DFT results

r²SCAN gives ZrCu2Zn (Fm-3m) an E_form of -0.25 eV per atom. r²SCAN predicts that CsLiZnSe2 (I-4m2) has an E_form of -1.27 eV per atom.